LDA on r2SCAN+rVV10 geometries run on self-standing TiO2(111) film of 4 cationic layers derived from the bulk brookite structure, Miller indices referred to a 9.2 × 5.4 × 5.1 Å cell, 4 H2O adsorbed per 74 Å² surface cell on each side (remark: not checked against measurements; these methods wrongly put other TiO2 phases below rutile) finished: energy relative to the bulk rutile (P42/mnm) phase and free H2O at 0 K = -93.5 meV per cation, energy of the crystal that it was cut from relative to the bulk rutile (P42/mnm) phase = -31.7 meV per cation